1. Mo(C$_2$H$_4$)Cl$_4$* dissociation into MoCl$_4$* and C$_2$H$_4$* on Mo(110): harmonic transition-state theory on optB88-vdW//rev-vdW-DF2 (remark: the same calculation in rev-vdW-DF2 missed its lab check on barriers; no saddle was found on the path) base-10 logarithm of the forward reaction rate constant in s⁻¹ at 200 °C 9.1, base-10 logarithm of the forward reaction rate constant in s⁻¹ at 300 °C 10.5, base-10 logarithm of the forward reaction rate constant in s⁻¹ at 400 °C 11.4, log₁₀(k_−1/s⁻¹), reverse step, per site with θ = 1 for each reacting adsorbate, T = 300 °C 1.9
2. bond cleavage in MoO$_2$(NH$_2$)Cl* yielding MoO$_2$(NH$_2$)* and Cl* on the Mo/N-terminated (001) facet of β-phase Mo$_2$N: harmonic transition-state theory on optB88-vdW//rev-vdW-DF2 (remark: the same calculation in rev-vdW-DF2 missed its lab check on barriers; the program warned about an electronic state) base-10 logarithm of the forward reaction rate constant in s⁻¹ at 200 °C 8.7, base-10 logarithm of the forward reaction rate constant in s⁻¹ at 300 °C 9.4, base-10 logarithm of the forward reaction rate constant in s⁻¹ at 400 °C 10.0, log₁₀(k_−1/s⁻¹), reverse step, per site with θ = 1 for each reacting adsorbate, T = 300 °C 12.5